DFT results

Sb2AsTe (R-3m) by Meep, on r²SCAN+rVV10 => wire grid's extinction ratio at 248 nm 5.5 dB, wire grid's transmittance at 248 nm 34 %
In5SnSb3Te (P1) by Boltzmann equation in r²SCAN => share of the lattice thermal conductivity that is tunnelling between modes at 300 K by the Boltzmann equation in r2SCAN 1.67 %, mean width of the phonons, as a share of their frequency, at 300 K by the Boltzmann equation in r2SCAN 1.29 %
AgBi3 (R-3m) by r²SCAN+rVV10 => shear modulus 16 GPa, Young's modulus 45 GPa
PtSnTe (Pca21) by r²SCAN+rVV10 => density 10.59 g/cm³, energy above competing phases -100 meV/atom, cohesive energy 4.61 eV/atom
SnSiO4 (P3121) by MPB, on r²SCAN with the gap of HSE06 => shortest wavelength at which a waveguide's dispersion is anomalous 718 nm
Mg4CdS5 (R3m) by r2SCAN meta-GGA => volume 23.2 Å³/atom
AlSe (R3m) by r2SCAN meta-GGA => shear modulus 14 GPa, Young's modulus 35 GPa
LiNi3O4 (C2/m) by HSE06 hybrid DFT => calculated band gap 1.84 eV